Calculated properties

- SnAgIn (P4/nmm): DFT-PBEsol formation enthalpy 0.0 eV atom⁻¹
- tetragonal CdMgPb2Sb4 (I-4): TPSS (remark: doubtful: it includes the strain energy of another functional's geometry) formation enthalpy 0.1 eV atom⁻¹
- rhombohedral Al2As4In5Sb3 (R3m): DFT-r2SCAN formation enthalpy -0.3 eV atom⁻¹
- cubic AlPt4Ta (F-43m): mBEEF formation enthalpy -0.4 eV atom⁻¹
- c-sodium thioantimonate: DFT-HSE06 formation enthalpy -0.8 eV atom⁻¹
- orthorhombic Ga2SSe2 (Imm2): DFT-r2SCAN formation enthalpy -0.7 eV atom⁻¹
- VMoSe3Te (P3m1): HSE06+D3(BJ) formation enthalpy -0.7 eV atom⁻¹
- CaMnSn (P4/nmm): optB88-vdW (remark: doubtful: it includes the strain energy of another functional's geometry) formation enthalpy -0.3 eV atom⁻¹
- monoclinic MgPb3S4 (C2/m): DFT-PBEsol formation enthalpy -0.8 eV atom⁻¹
- tetragonal AgIr2Sc3 (P4/mmm): DFT-PBEsol formation enthalpy -0.8 eV atom⁻¹
- rhombohedral CNVZr (R-3m): vdW-DF-cx (remark: doubtful: it includes the strain energy of another functional's geometry) formation enthalpy -1.1 eV atom⁻¹
- orthorhombic Ba2PtZn (Amm2): DFT-HSE06 formation enthalpy -0.6 eV atom⁻¹
- tetragonal AsLi2S4Zn (I-42m): DFT-PBEsol formation enthalpy -0.7 eV atom⁻¹
- orthorhombic GeLa4Pt2Si5 (Fmm2): DFT-PBEsol formation enthalpy -1.0 eV atom⁻¹
- monoclinic GaMoO3 (P21/m): DFT-r2SCAN (remark: not the ground state) formation enthalpy -1.8 eV atom⁻¹
- cubic CrRh3 (Pm-3m): rVV10 formation enthalpy -0.1 eV atom⁻¹